First-principles data

DFT (PBEsol) run on α-cristobalite SiO2(101) with 4.9 single silanols per nm², band of the symmetric C-H stretch of CH3 bonded to Si (3 modes per cell) at the reacting site before the step O-SiMe3* + MoO2Cl2 → O-MoO2Cl* + SiMe3Cl (earlier: SiMe3(NMe2) binds at O-H and loses NMe2 as HNMe2), 1.6 nm² cell (remark: not checked against measurements; rough, from few k-points) finished: infrared intensity per cell, sum of the two in-plane polarizations = 6.9 km/mol